Q: What does HSE give for Sr3BaSbAsO (space group No. 107)?
A: The calculated band gap Eg is 1.40 eV.